Computed values

1. monoclinic C$_{15}$GeSi$_{14}$W$_{2}$ [Cm]: r2SCAN D(E) averaged from about 0.4 eV below to about 0.4 eV above E$_{F}$ 0.155 states/eV per atom
2. Bi4TeSe5 [Cm]: r2SCAN+D3(BJ) mass density 7.428 g/cm^3, average nearest-neighbor distance ⟨d$_{NN}$⟩ 2.910 Å, lattice parameter a 20.40 Å, b lattice parameter 4.166 Å, cell length c 7.196 Å, conventional unit cell angle β 96.70 °
3. tetragonal Al$_{4}$EuIrSi$_{2}$ [P4/mmm], $\mathrm{La_{Eu}}$, 1 out of 4: HSE06 D(E) averaged from about 0.4 eV below to about 0.4 eV above E$_{F}$ 0.212 states/eV per atom, spin polarisation in the vicinity of the Fermi level 3.68 %, total magnetic moment per cell 20.84 Bohr magnetons, largest atomic spin magnetic moment 6.931 Bohr magnetons
4. PtAg2Cu3 [R3m]: PET-OMat-S (machine-learned potential) incompressibility 133 GPa